Calculated properties

DFT (PBEsol) predicts that Au$_{12}$CuIn$_3$ in Amm2, #38 has a density of states within about 0.4 eV of the Fermi level of 0.307 states/eV per atom.